formula	space group	case	method	remark	result
Ag2CuSbSe4	I-42m	Li substituting for Ag, 1 in 8	PBEsol	-	substitution energy -1.76 eV
AgCu₃Al₃	R3m	(112̄0) facet, film 4.1 angstroms in thickness	LDA	doubtful: the cells may differ in a second way, such as a distortion that only some of them made, so their differences needn't come from the stated change	work function 4.61 eV
K₂Au₂ZrTe₄	C222	-	PBEsol	-	bulk modulus 27 GPa
MgCdZn₂O₄	Cmmm	neutral Mg on the Zn site, supercell of 32 atoms	HSE06	-	mean outward shift of the defect site's first shell of neighbours -0.021 Å; largest shift of a host atom 0.023 Å
post-perovskite magnesium metagermanate	Cmcm	Ru replacing Ge, 1 out of 6	LDA	-	net spin moment of the cell 1.997 μB
AgGaO2	Pna21	(100) surface, 5.5 Å film	PBEsol	-	electron affinity 4.97 eV
In₃Al₂P₃Sb₂	Cm	(010) facet, film 4.2 angstroms in thickness	HSEsol	-	electron affinity 3.48 eV
Sn₇Ge₄Si	P3m1	neutral Si on the Ge site (site 1 of 4), supercell of 36 atoms	optB88-vdW	-	density of states within about 0.4 eV of the Fermi level 0.141 states/eV per atom
Ra₂Sn	Fm3̄m	(111) facet, film 4.9 angstroms in thickness	HSE06	-	mean distance to the nearest neighbour 3.775 Å; distance between the film's outermost nuclei 2.648 Å; shortest distance between two atoms 3.775 Å
CsHgBiF₆	P312	(112̄0) facet, film 6.2 angstroms in thickness	PBEsol	-	surface energy 0.16 J/m²
delafossite PdCoO2	R-3m	-	r2SCAN	-	density of states within about 0.4 eV of the Fermi level 0.179 states/eV per atom
Au₅Ag₄In₂	Pbam	neutral vacant Au site (next to 8 Ag and 4 Au), pure-element reservoirs, 44-atom supercell	PET-MAD-S 1.6 (machine-learned potential)	-	formation energy 0.70 eV